Simulation summary

zinc-blende CdTe (F-43m) by DFT-LDA => K_0 46 GPa; vs experiment: bulk modulus 43.7 GPa
Al2CoCu (P3m1) by EAM (force field) (remark: doubtful: it relaxed to a cell whose proportions differ from the given one's by over 8%) => K_0 89 GPa
C (Fd-3m) by CHGNet 0.3.0 (machine-learned potential) => K_0 318 GPa; vs experiment: bulk modulus 443 GPa (diamond, 298 K)
AuCu3-type In3Sc by optB86b-vdW => K_0 61 GPa
WZ AsGa by BLYP => K_0 51 GPa; vs experiment: AsGa (zincblende, F-43m): bulk modulus 74.8 GPa
Ba3O6Sc2 (I4/mmm) by GGA-PBEsol => K_0 103 GPa
Ga8S2Se3Te3 (Cm) by SevenNet-0+D3(BJ) (machine-learned potential) => K_0 27 GPa
Ga4Se3S (P3m1) by PBE+D3(BJ) => K_0 32 GPa
AlCu2InO4 (P-3m1) by GGA-PBEsol (remark: doubtful) => K_0 151 GPa
Ta (Im-3m) by SevenNet-l3i5 (machine-learned potential) => K_0 197 GPa; vs experiment: bulk modulus 196 GPa (298 K)
CrMoN2 (P-3m1), P-3m1-type order, 62% pairs of dissimilar atoms by SevenNet-l3i5 (machine-learned potential) (remark: doubtful: the cells may differ in a second way, such as a distortion that only some of them made, so their differences needn't come from the stated change) => K_0 307 GPa
O4PbSr2 (I4/mmm), at a pressure of 4 GPa by PET-OMat-S (machine-learned potential) => K_0 112 GPa